Task: estimate the PBEsol result for the (100) surface of YMnPdSi2 (space group I-4m2, no. 119) (6.0 Å slab).
Answer: surface energy γ 1.99 J/m2